First-principles data

r2SCAN gives PrRh3Ge7 (R-3c) (anion: Ge) a ΔE$_{hydrolysis}$ (to GeH$_{4}$) of -1.12 eV per H₂O.